First-principles data

bare tetragonal SrTiO3(001), SrO-ended
functional: r²SCAN ΔSCF on r²SCAN+rVV10 geometries
remark: its lab check passed, but had no case like this; the real surface's full reconstruction is left out; its calibration, in a metal, may not carry over
Sr 3d5/2 core-electron binding energy (CEBE) in the slab interior at ~4 Å depth, referred to vacuum and anchored to one measured line: 135.56 eV
Ti 2p3/2 core-electron binding energy (CEBE) in the slab interior at ~4 Å depth, referred to vacuum and anchored to one measured line: 459.58 eV

gaseous bis(pentamethylcyclopentadienyl)strontium (Sr(C5Me5)2), Sr atom (bonded to 10 C), isolated molecular species
functional: RPBE ΔSCF on r²SCAN+rVV10 geometries
remark: its lab check passed, but lacked some of these elements; its calibration, in a metal, may not carry over
Sr 3d5/2 binding energy (referenced to the vacuum level, calibrated to one measured line): 138.76 eV